Crystal & Space group & Case & Method & Remark & Result \\
\hline
hexagonal La$_2$O$_3$ & P$\bar{3}$m1 & O–H defect pair (O$_{i}$–H$_{i}$), charge 0, spin 1/2, about Cs symmetry, nucleus: La with 7 O at 2.29 to 2.96 Å and 1 H at 2.81 Å, 4.1 Å from the atom with the most spin & HSE06 & this charge is never the stable one & net spin on the atom (in its Voronoi cell) 0.017 electrons; net s spin on the atom (in its PAW sphere) 0.002 electrons; net p spin on the atom (in its PAW sphere) 0.009 electrons; net d spin on the atom (in its PAW sphere) 0.005 electrons; net f spin on the atom (in its PAW sphere) 0.003 electrons \\
polar o-HfO$_2$ with 6.25% of the cations replaced by Ti & - & (111) film at +1% biaxial strain, one quasi-random Hf30Ti2O64 cell, uniform polarization reversal with the polar and spacer layers swapping roles & LDA & the same calculation in r2SCAN+rVV10 missed its lab check; real films switch at far lower fields & intrinsic coercive field from the path's steepest slope (forward) 15.2 MV/cm; intrinsic coercive field from the path's steepest slope (backward) 15.2 MV/cm \\
hydroxylated ($\bar{1}$11) surface of monoclinic ZrO$_2$ with 4.5 bridging OH groups per nm² & - & N atom (bonded to 2 C, and to Zr of the surface) of intact adsorbed pyridine, coverage 0.75 per nm² & PBEsol ΔSCF on r2SCAN+rVV10 geometries & its lab check passed, but had no case like this & core-level N 1s binding energy (from the vacuum level of the adsorbate-free surface, calibrated to one measured line) 404.57 eV \\
gas-phase EI fragmentation MoF$_2$ + e⁻ → [MoF]⁺ + F + 2e⁻ & - & - & PBE0-D3(BJ)//ωB97X-D3(BJ) & not checked against measurements & thermochemical threshold energy at 0 K 13.16 eV \\